Crystal, Symmetry, System, Theory, Remark, Result
amorphous HfO₂ with 6.7 OH/nm², -, "reaction O-AlMe2* + H2O → O-AlMe(OH)* + CH4 (co-reactant's ligand exchange; following O-H* + AlMe3 → O-AlMe2* + CH4; the grafted Al is bonded to one O and one OH of the surface), 1.19 nm² supercell", r2SCAN+rVV10, not checked against measurements; one patch of a glass that a learned potential made; other bonds change too, "ΔE_rxn from the separated reactants to the separated products -0.93 eV; energy of reaction from isolated reactants to adsorbed products, before any product desorbs -1.14 eV; desorption energy of the gas-phase product 0.20 eV"
low-cristobalite SiO₂ (101) facet terminated by single silanols at 4.9/nm², -, "Cl atom (in Cl2H2O2V; bonded to V; accepting an H bond from O) of the adsorbed product of the step O-VOCl2* + H2O → O-VCl2(OH)2* (earlier: VOCl3 binds at O-H and loses Cl as HCl), at a coverage of 0.61/nm²", r2SCAN on r2SCAN+rVV10 geometries, the product may have lower forms, ground-state partial charge on Cl from Bader analysis -0.59 e; atoms-in-molecules (AIM) charge on Cl with the core vacancy present and its charge counted 0.07 e; adsorbate's uptake of Bader electrons in response to core ionisation (overstates the charge transfer) 0.23
reaction Mo(CH2CHCH2)Cp(CO)2* → MoCp(CO)2* + CH2CHCH2* on Mo(110) precovered with 4.6 NH per nm², -, supercell area of 1.75 nm², RPBE//rev-vdW-DF2, "the barrier may be too high, as the path starts above the reactants' lowest state; the saddle has no imaginary mode on a rigid slab", "ETS − EIS, with the adsorbed reactant as initial state 0.40 eV; TS energy vs. gas-phase reactant -1.35 eV"
ZrN, Fm-3m, "in compression along [110], other stresses relaxed", r2SCAN, past the first instability in r2SCAN, transverse strain perpendicular to the loading direction and to [001] at 30% compressive strain 21.0 %
(101̄0)-oriented AlN functionalized with a single NH₂ at every surface Al site and a single H at every surface N site, -, "reaction N-AlMeCl* + N → N-AlCl(CH2)* + NH (hydrogen abstraction by a radical; following N-H* + AlMe2Cl → N-AlMeCl* + CH4; the grafted Al is bonded to one N and one NH2 of the surface), cell area 0.93 nm²", r2SCAN+rVV10, -, calculated HOMO–LUMO gap of the thin slab before reaction (including surface states) 4.19 eV; calculated electronic gap of the thin slab model with its surface states following the reaction and release of any volatile product 2.90 eV
amorphous In-Ga-Zn oxide (In:Ga:Zn = 2:3:1), -, "O atom (bonded to 1 In, 1 Ga and 1 Zn; 2.38 Å from the defect) at an O vacancy with one H 2.5 Å away (charge -1; as H on metal; the missing O was bonded to 2 In, 1 Ga and 1 Zn; the metals nearest to the vacant site are In at 1.6 Å, Ga at 1.7 Å, Zn at 2.3 Å, In at 2.6 Å and In at 3.5 Å)", HSE06 on r2SCAN geometries, "such values missed their lab check; a learned potential made the glass; metals trap two of the electrons, and in HSE06 such forms are almost never as stable as charge +1", C_Q(¹⁷O) 5.23 MHz
monoclinic ZrO₂, -, "complex of substitutional carbon on the oxygen site and substitutional magnesium on the zirconium site, lowest-energy configuration for each charge state", HSE06, its two charges lie on unlike sites or axes; not checked against measurements, "Fermi level above EV at which the stable charge state changes between +4 and +2, for a hydrostatic volume change of -1.5% 2.539 eV; Fermi level above EV at which the stable charge state changes between +4 and +2, for a hydrostatic volume change of +1.5% 2.755 eV; CTL (+4/+2) referenced to the valence band edge, -2% in-plane biaxial strain on (001) 2.666 eV; CTL (+4/+2) referenced to the valence band edge, +2% in-plane biaxial strain on (001) 2.755 eV; ε(+4/+2) − E_VBM under [100] uniaxial stress at -1% strain 2.656 eV; ε(+4/+2) − E_VBM under [100] uniaxial stress at +1% strain 2.632 eV"
"initially bare cubic TaN(100), then modified (N replaced by 3 Cl: 2.6 per nm²)", -, "recoil ejection of Cl from the surface, PKA: outermost Cl with 1 Cl–Ta bond to the surface, direction: outward normal, cell: 0.77 nm², temperature: 0 K", r2SCAN, -, chlorine–tantalum bond length to the surface before the kick 2.33 Å; initial Bader charge of the Cl recoil atom -0.57 e; mean Bader charge on the bonded Ta neighbors before the kick 2.06 e
3C-SiC, -, "substitutional vanadium on the silicon site, 3C polytype, charge 0, spin 1/2, about D2d symmetry, nucleus: C with 4 Si at 1.88 to 1.89 Å, 4.76 Å from the atom with the most spin, mean of 8 alike", HSE06, -, ¹³C hyperfine A-tensor eigenvalue closest to zero 0.84 MHz; ¹³C hyperfine tensor eigenvalue with the second-largest absolute value 0.90 MHz; largest-magnitude principal value of the ¹³C hyperfine tensor 1.31 MHz; core contribution to A_iso(¹³C) 0.07 MHz
N₂H₄* → NH₂NH* + H* on Rh(211) precovered with 2.8 CH₂CHCH₂/nm², -, supercell area of 1.07 nm², RPBE//rev-vdW-DF2, any barrier to entering the layer is left out, TS energy vs. gas-phase reactant 0.63 eV
indium-doped 4H-SiC (P6_3mc) with [In_C] = 3.8×10²⁰ cm⁻³ (0.781% of that sublattice), -, "neutral dopant in a periodic supercell, hexagonal site with 4 Si neighbors, undoped r2SCAN lattice parameters, 3m site symmetry, without SOC", TASK on r2SCAN geometries, "not checked against measurements; another form is close in energy, and other methods may prefer it", calculated mean energy of the second-lowest minority-spin In p level in the gap (above the valence band edge) 1.78 eV; calculated bottom of the second-lowest minority-spin In p level in the gap (above the valence band edge) 1.59 eV; calculated top of the second-lowest minority-spin In p level in the gap (above the valence band edge) 2.01 eV; filling of the second-lowest minority-spin In p level in the gap 51 %; share on In of the second-lowest minority-spin In p level in the gap 33 %
TiB₂, "P6/mmm, No. 191", vanadium interstitial defect, r2SCAN, -, Bader charge on V 0.52 e; V magnetic moment 0 Bohr magnetons; V_rel 18.4 Å3; nearest V–Ti separation 1.76 Å; nearest V–B separation 2.02 Å
near-interface Si vacancy at nitrided SiO₂ on the polar faces of 4H-SiC, -, "3.8 Å into the 4H-SiC from interface 2, the C face, (000-1), of 4H-SiC against nitrided SiO2, at a site bonded to 4 C", r2SCAN, one site in one model; shallow levels aren't counted; the defect moves or rebonds away from this site; its rebonding leaves an atom further out short of a bond, stable charge state in the p-type limit (EF at the top of the 4H-SiC valence band) 2 e; equilibrium charge state at EF = EC in 4H-SiC -3 e
Ti₂CN, "I4₁/amd, No. 141", "oxygen trapped by the carbon vacancy, O with 6 NN Ti, one host atom moved: N_N → N_C", r2SCAN, "not checked against measurements; the lowest interstitial has a host atom off its site, which may take a high barrier to reach; in the undisturbed crystal it would dissolve less, bind to vacancies much more strongly and perhaps move faster; the lone vacancy reconstructs, with one N atom moved from its own site to a site of C", binding energy of interstitial oxygen to the vacancy excluding ZPE (positive for attraction) 5.65 eV; ZPE-corrected binding energy of interstitial oxygen to the vacancy (positive for attraction) 5.65 eV
otherwise hydrogen-terminated Ge(110) surface, -, "band of the antisymmetric deformation of CH3 bonded to Si (2 modes per cell) at the reacting site after the step SiH3CH3(g) → SiH2CH3* + H* (at two bonded surface atoms (bare Ge and bare Ge)), 1.4 nm² surface cell", r2SCAN+rVV10, not checked against measurements; the product may have lower forms, infrared intensity per cell for polarization perpendicular to the surface 1.1 km/mol
non-crystalline Ga-Zn oxide of metal composition Ga:Zn = 1:5, -, "Zn atom (bonded to 3 O; to 4 O without the defect; 3.98 Å from the defect) at interstitial H (charge +1; as a hydroxyl; nearest metals Zn at 2.4 Å, Zn at 2.5 Å, Zn at 2.6 Å, Zn at 2.6 Å and Ga at 2.8 Å)", LAK on r2SCAN geometries, such values missed their lab check; a learned potential made the glass, ⁶⁷Zn NMR quadrupolar coupling parameter C_Q 49.3 MHz
SiH₂I₂(ad) → SiH₂I(ad) + I(ad) on Ni-terminated δ-Ni₂Si(100) (axis lengths b < a < c) with Ni precoverage 22.9 nm⁻², -, supercell area of 1.05 nm², rev-vdW-DF2, the saddle is mainly another motion than the bond's breaking; further bonds break past the saddle, "d(Si–I) at the transition state for the bond being cleaved 2.57 Å; ν_imag of the transition state (magnitude, slab frozen) 81 cm⁻¹; Q_ads^TS (Bader, net) 0.12 e; ZPE(TS) − ZPE(reactant state) -0.05 eV"
MoN, "Pnma, No. 62", "vacancy-mediated rhenium diffusion, on the Mo site, paired with a V_Mo, axes b < c < a", PBEsol on r2SCAN geometries, "not checked against measurements; the perfect host can distort, which makes this less sure; activation energies built on it missed their lab check", "migration barrier Em (∥ [100]) 3.16 eV; upper limit on the migration energy for diffusion in all three dimensions 3.40 eV; E_saddle,max (solute hops) − E_min (solute–vacancy pair) 2.51 eV"
Ni, "Fm3̄m, No. 225", "close-packed B-type step (triangular microfacet) on the (111) surface, no reconstruction, monolayer-high, from the (775) vicinal surface with 13.4 Å wide terraces", r2SCAN+rVV10 on rescaled PBEsol geometries, this method missed its lab check, energy to form one repeat length of step edge 417 meV; step energy per unit length 169.9 meV/Å
reaction N2H4* → 2 NH2* on Ru(0001) precovered with 1.3 chd per nm², -, "1.59 nm² cell, chd: 1,3-cyclohexadiene", rev-vdW-DF2, this method missed its lab check on clean surfaces' barriers; the search may have missed a lower arrangement of the layer, "ETS − EIS, with the adsorbed reactant as initial state 0.32 eV; reverse barrier referenced to the products adsorbed separately 2.10 eV"
amorphous In-Ga-Zn-O (In:Ga:Zn = 4:1:1), -, "O atom (bonded to 2 In and 1 Ga at 1.79 to 2.15 Å), no defects, quench #6", LAK on r2SCAN geometries, such values missed their lab check; a learned potential made the glass, C_Q(¹⁷O) 4.08 MHz
bare (110) surface of NiAl, -, "ordered monolayer of the carboxylic acid C19H38O2 (R-COOH → RCOO* + ½ H2, R = octadecyl), 4.33 molecules/nm², 1 per cell", optB88-vdW on rev-vdW-DF2 geometries, not checked against measurements, reaction energy per molecule relative to the uncoated surface and gas-phase molecules (negative = favorable) -3.77 eV
gas-phase reaction of Rh(CH₂CHCH₂)(CO) with SiH₂Cl₂ giving the oxidative-addition product Rh(CH₂CHCH₂)(SiH₂Cl)Cl(CO), -, -, transition-state theory with Eckart tunneling on CCSD(T)//ωB97X-D3(BJ), "the same calculation in ωB97M-V missed its lab check on rates; part of the path wasn't followed, so the barrier may be higher; a lower saddle may exist; overstated, as the saddle lies below the reactants; may be far slower at low pressure; its basis overbinds saddles with such heavy atoms, so the barrier is probably too low", common logarithm of the high-pressure limiting rate coefficient in cm³ molecule⁻¹ s⁻¹ at 100 °C -9.6; common logarithm of the high-pressure limiting rate coefficient in cm³ molecule⁻¹ s⁻¹ at 200 °C -9.7; common logarithm of the high-pressure limiting rate coefficient in cm³ molecule⁻¹ s⁻¹ at 300 °C -10.4; common logarithm of the high-pressure limiting rate coefficient in cm³ molecule⁻¹ s⁻¹ at 400 °C -11.0
amorphous In-Ga-Zn-O (In:Ga:Zn = 3:2:1), -, "Ga atom (bonded to 4 O at 1.83 to 1.89 Å) (the higher in coupling of 2 such), no defects, quench #8", LAK on r2SCAN geometries, such values missed their lab check; a learned potential made the glass, ⁷¹Ga quadrupole coupling constant (C_Q) 15.5 MHz
cubic Y₂O₃, -, "substitutional cobalt on the yttrium site, 6-fold O-coordinated Y site, mean distance 2.28 Å, total magnetic moment 6 μB for q = +2 and 5 μB for q = +1, metastable configuration for q = +1", HISS, the same atoms are lower as another defect; the spin is unsure; a lower electronic state was found; such values missed their lab check, vertical emission energy for radiative electron capture at charge state +2 3.86 eV
β-Ga2O3, C2/m, "Mg on Ga's site next to a vacancy of Ga, on the Ga site with 4 O neighbours at a mean 1.84 Å and the Ga site with 4 O neighbours at a mean 1.84 Å, net spin 2 μB at charge +2 and 1 μB at charge +1", HISS, the same atoms are lower as another defect; such values missed their lab check, "PL FWHM (0 K, electron capture, initial charge +2) 0.62 eV"
α-GaN, -, "complex of substitutional fluorine on the nitrogen site and substitutional iron on the gallium site, charge +2, spin 5/2, about Cs symmetry, nucleus: Ga with 4 N at 1.94 to 1.95 Å, 3.23 Å from the atom with the most spin", r2SCAN on HSE06 geometries, -, e²qQ/h for ⁶⁹Ga -6.31 MHz; N↑ − N↓ in the atom's Voronoi cell 0.015 electrons
adsorbate-free wurtzite-type ZnO(101̄0), -, "C atom (bonded to H and 2 O, and to O of the surface) of intact adsorbed HCOOH, at a coverage of 0.75/nm²", r2SCAN ΔSCF on r2SCAN+rVV10 geometries, "at best metastable, as a reacted form is lower", "C 1s binding energy (referenced to the vacuum level of the adsorbate-free surface, calibrated to one measured line) 293.92 eV"
CH₃CH₂I(ads) → C₂H₅(ads) + I(ads) on Ir(111) at an I precoverage of 4.8 nm⁻², -, supercell area of 1.03 nm², rev-vdW-DF2, further bonds break past the saddle, "d(C–I) at the transition state for the bond being cleaved 2.70 Å; ν_imag of the transition state (magnitude, slab frozen) 121 cm⁻¹; Q_ads^TS (Bader, net) 0.17 e; ZPE(TS) − ZPE(reactant state) -0.15 eV"
interstitial H near the interface of pseudomorphic Si on Si0.75Ge0.25(001), -, "6.8 Å from interface 1 into the Si, q = +1: bonded to 2 Si, q = -1: bonded to 1 Si", r2SCAN, one site in one model; shallow levels aren't counted; its depth differs with its charge, equilibrium charge state with EF = E_VBM of Si₀.₇₅Ge₀.₂₅ 1 e; equilibrium charge state with EF at the conduction band edge of Si₀.₇₅Ge₀.₂₅ -1 e
the reaction Co(acac)3* → Co(CH3C(O)CHC(CH2)O)(acac)2* + H* on Co/Si-terminated CoSi(100) precovered with 1.3 acac per nm², -, "1.56 nm² cell, acac: acetylacetonate", rev-vdW-DF2, -, "d(C–H) at the transition state for the bond being cleaved 1.68 Å; ν_imag of the transition state (magnitude, slab frozen) 600 cm⁻¹; Q_ads^TS (Bader, net) -1.10 e; ZPE(TS) − ZPE(reactant state) -0.15 eV"
alpha-Al2O3, R-3c, "F on O's site next to Y on Al's site, charge -1, atom: Y with 6 O at 2.11 to 3.01 Å and 1 F at 2.14 Å, part of the defect", r2SCAN, -, ground-state q_Bader(Y) 2.00 e